Within DFT-r2SCAN, Ti12Pt2Au4C9 (0001) (R-3m, #166) is found to have a γ_surf of 0.8 J/m2.
Within DFT-r2SCAN, Nb2CoOsSn2 (112) (I-42d, #122) is found to have a γ_surf of 1.9 J/m2.
MgInAsTe (Pmn2_1, #31) was studied in r²SCAN+rVV10, where its bulk modulus B_0 equals 47 GPa.
La8Ta6SiTeO32 (100) (P1, #1) was studied in DFT-r2SCAN, where its γ_surf equals 0.8 J/m2.
La6Rh5 (103) (Pnnm, #58) was studied in DFT-r2SCAN, where its WF equals 2.2 eV.
Within r²SCAN+rVV10, SrDy3Si4 (Pmmn, #59) is found to have an atomic volume of 23 Å³ per atom.
zinc metal (P6_3/mmc, #194) was studied in RPA on RPBE's orbitals, for r²SCAN+rVV10's lowest face, where its RPA surface energy equals 0.45 J/m2.
Sn7GeW8O33 (P1, #1) was studied in r²SCAN+U, where its D_calc equals 7.40 g/cc.
Li9WN5 (I-4, #82) was studied in DFT-r2SCAN, where its modulus of rigidity (G) equals 58 GPa and its E-modulus equals 138 GPa.
Ta4B4Sb (Immm, #71) was studied in DFT-r2SCAN, where its D_calc equals 11.88 g/cc, its cohesive energy per atom equals 7.25 eV/atom and its D(E_F) equals 0.23 per eV per atom.
MgZr2Cu2 (P4/mbm, #127) was studied in DFT-r2SCAN (remark: the magnetic order is undecided), where its magnetization M equals 0.0 μB/atom.
YAu3Zn2 (P-3m1, #164) was studied in DFT-r2SCAN, where its formation enthalpy equals -0.6 eV/atom.
The (10-14) surface of BaPdPt2 (R-3m) was studied in DFT-PBEsol, where its γ_surf equals 1.3 J/m2.
Ca3Mn2(CN2)5 (C2/m, #12) was studied in r²SCAN+rVV10, where its magnetization M equals 0.0 μB/atom.
Within DFT-r2SCAN, NiRu2Al3 (Pmma, #51) is found to have an RMS Fermi velocity v_F,rms of 6.14 10⁵ m/s, an ω_p (E ∥ a) of 5.03 eV, a plasma frequency for light polarized along b of 3.80 eV and an intraband plasma frequency for c-axis polarisation of 4.45 eV.
Within DFT-r2SCAN, HfTa2O7 (Ima2, #46) is found to have a modulus of rigidity (G) of 70 GPa and an E-modulus of 184 GPa.
Ag3AlO4 (100) (P-43n, #218) was studied in DFT-r2SCAN, where its WF equals 6.1 eV.
As measured, GeTe (Fm-3m) has a density of 5.97 g/cm³ (NaCl type, solid at the melting point). cubic GeTe (Fm-3m) was studied in rev-vdW-DF2, where its D_calc equals 6.21 g/cc.
Within r²SCAN+rVV10, Ag3Al5S9 (Cc, #9) is found to have an atomic volume of 21 Å³ per atom.
Within r²SCAN+U, K3Li6BaMn2O8 (C2/c, #15) is found to have a D_calc of 3.45 g/cc and a ΔE vs. competing phases of 48 meV per atom.
Within DFT-r2SCAN, SrY2Zr6N9 (R-3m, #166) is found to have a modulus of rigidity (G) of 148 GPa and an E-modulus of 360 GPa.
AuAlTe2 (I-42d) was studied in DFT-r2SCAN, where its atomic volume equals 30 Å³ per atom.
Within DFT-r2SCAN, indium triphosphide (0001) (R-3m, #166) (remark: on (0001), nearest to In and P) is found to have a CH4 dissociated-state energy with the fragments next to each other (r2SCAN meta-GGA) of 0.19 eV.
Within DFT-r2SCAN, lutetium disilicate (110) (C2/m, #12) (on: cation) is found to have an E_ads (H2O, metal/metalloid ion site) of -1.25 eV, an E_ads (NH3, metal/metalloid ion site) of -1.20 eV and a H2O adsorption energy minus NH3 adsorption energy on a metal/metalloid cation of -0.05 eV.
Within r²SCAN+rVV10, KV2Mo2O8(AsO4) (P-1, #2) is found to have a bulk modulus B_0 of 29 GPa.
CuHgZnScTe4 (I-4, #82) was studied in DFT-r2SCAN, where its atomic volume equals 31 Å³ per atom.
Within DFT-r2SCAN, RbSr2GdSn12O16 (P3) is found to have a formation enthalpy of -1.8 eV/atom.
Within r²SCAN+rVV10, Na3Sr4AgTe4F4 (P-42m, #111) is found to have a D_calc of 4.87 g/cc and a cohesive energy per atom of 4.14 eV/atom.
Within DFT-r2SCAN, ordered Hf0.25Ti0.75N (Pm-3m, #221) is found to have a formation enthalpy of -1.9 eV/atom.
DyPt3Si2 (C2/m, #12) was studied in DFT-r2SCAN, where its modulus of rigidity (G) equals 64 GPa and its E-modulus equals 172 GPa.
CsHf2GeTe2 (P63/mmc) was studied in r²SCAN+rVV10, where its modulus of rigidity (G) equals 33 GPa and its E-modulus equals 83 GPa.
LaMgNTe (P4/nmm) was studied in r²SCAN+rVV10, where its atomic volume equals 24 Å³ per atom.